{"formula": "tetragonal Ba2O6RuSr", "sg": "I4/m", "case": "under biaxial strain of -1% in the (001) plane", "xc": "vdW-DF2", "remark": "not the ground state", "mean density of states in a window of roughly ±0.2 eV centred on EF [states/eV per atom]": 0.493, "electron spin polarization in an energy window around EF [%]": 94.91, "max. atomic spin moment ms [μ_B]": 1.200}
{"formula": "hexagonal H3PdRb", "sg": "P6_3/mmc", "xc": "HSE06", "mean density of states in a window of roughly ±0.2 eV centred on EF [states/eV per atom]": 0.088}
{"formula": "orthorhombic IST", "sg": "Immm", "xc": "optB88-vdW", "mean density of states in a window of roughly ±0.2 eV centred on EF [states/eV per atom]": 0.317}
{"formula": "monoclinic Ca2FN2", "sg": "C2/c", "case": "in the unit cell of Ba2N2F", "xc": "LDA", "mean density of states in a window of roughly ±0.2 eV centred on EF [states/eV per atom]": 0.460}
{"formula": "orthorhombic MoTi", "sg": "Amm2", "xc": "r2SCAN", "mean density of states in a window of roughly ±0.2 eV centred on EF [states/eV per atom]": 1.017}
{"formula": "tetragonal Ag5CdSr", "sg": "I-4m2", "case": "in the unit cell of SrAg5In", "xc": "HSE06", "mean density of states in a window of roughly ±0.2 eV centred on EF [states/eV per atom]": 0.381}
{"formula": "cubic MnNi3S4", "sg": "P-43m", "case": "under biaxial strain of -2.25% in the (110) plane", "xc": "HSE06", "mean density of states in a window of roughly ±0.2 eV centred on EF [states/eV per atom]": 0.340, "strain-induced change in total energy [meV atom⁻¹]": 6.684, "avg. in-plane stress (+ = tension) [GPa]": -2.929}
{"formula": "orthorhombic CHf3N3Ta", "sg": "Immm", "xc": "PBEsol", "mean density of states in a window of roughly ±0.2 eV centred on EF [states/eV per atom]": 0.282, "G_VRH [GPa]": 183.1, "VRH Young's modulus [GPa]": 454.8, "isotropic Poisson ratio (VRH)": 0.242, "longitudinal wave speed cL in a polycrystal [km/s]": 6.170, "vt (polycrystal) [km/s]": 3.600}
{"formula": "YScGe2", "sg": "Amm2", "xc": "HSE06", "mean density of states in a window of roughly ±0.2 eV centred on EF [states/eV per atom]": 0.402, "average Fermi velocity [10⁵ m/s]": 5.762}
{"formula": "tetragonal PtRu", "sg": "P4/mmm", "case": "applied [100]–[001] shear of +5.4%", "xc": "PBEsol", "mean density of states in a window of roughly ±0.2 eV centred on EF [states/eV per atom]": 1.361, "average Fermi velocity [10⁵ m/s]": 4.724, "strain-induced change in total energy [meV atom⁻¹]": 29.49, "tangential stress [GPa]": 12.04}
{"formula": "NiAs-type titanium arsenide", "xc": "r2SCAN+rVV10", "mean density of states in a window of roughly ±0.2 eV centred on EF [states/eV per atom]": 0.750, "average Fermi velocity [10⁵ m/s]": 3.186}
{"formula": "trigonal AlRuW", "sg": "P3_112", "case": "in the unit cell of WCuAl", "xc": "PBEsol", "mean density of states in a window of roughly ±0.2 eV centred on EF [states/eV per atom]": 0.685}